Simulation summary

single Mg atom adsorbed on the pristine β-Si3N4(0001) surface, not reacted with the substrate by DFT-PBEsol (remark: the same calculation in r2SCAN+rVV10 missed its lab check; the intact adatom is only metastable; the surface is metastable, as it has a lower form) -> energy released on adsorbing a free atom from vacuum (positive if exothermic) 3.15 eV
isolated magnesium adatom supported on monolayer hexagonal BN, not reacted with the substrate by rev-vdW-DF2 (remark: the same calculation in r2SCAN+rVV10 missed its lab check) -> energy released on adsorbing a free atom from vacuum (positive if exothermic) 0.15 eV
single Co adatom on α-cristobalite SiO2(101) with 4.9 single silanols per nm², not reacted with the substrate by r2SCAN+rVV10 (remark: this method missed its lab check) -> energy released on adsorbing a free atom from vacuum (positive if exothermic) 0.84 eV
isolated W adatom on clean m-WO3(001), not reacted with the substrate by HSE06+D3(BJ)//r2SCAN+rVV10 (remark: the same calculation in r2SCAN+rVV10 missed its lab check; may include a change of the surface itself; an atom lies within the surface; rests on an intact structure that is metastable against reacting with the surface) -> energy released on adsorbing a free atom from vacuum (positive if exothermic) 5.79 eV
single Re adatom on bare rutile TiO2(110), not reacted with the substrate by HSE06+D3(BJ)//r2SCAN+rVV10 (remark: the same calculation in r2SCAN+rVV10 missed its lab check; rests on an intact structure that is metastable against reacting with the surface; the program warned about an electronic state; depends on the slab's thickness) -> energy released on adsorbing a free atom from vacuum (positive if exothermic) 1.87 eV
single manganese adatom on a bare TiC(100) surface, not reacted with the substrate by RPBE (remark: the same calculation in r2SCAN+rVV10 missed its lab check) -> energy released on adsorbing a free atom from vacuum (positive if exothermic) 1.53 eV
one zinc atom adsorbed on a 1T-phase HfS2 monolayer, not reacted with the substrate by DFT-PBEsol (remark: the same calculation in r2SCAN+rVV10 missed its lab check) -> energy released on adsorbing a free atom from vacuum (positive if exothermic) 0.23 eV
single antimony adatom on a bare TaC(100) surface, not reacted with the substrate by r2SCAN+rVV10 (remark: this method missed its lab check) -> energy released on adsorbing a free atom from vacuum (positive if exothermic) 3.37 eV
single zinc adatom on a bare NiAl(110) surface, not reacted with the substrate by RPBE (remark: the same calculation in r2SCAN+rVV10 missed its lab check) -> energy released on adsorbing a free atom from vacuum (positive if exothermic) 0.67 eV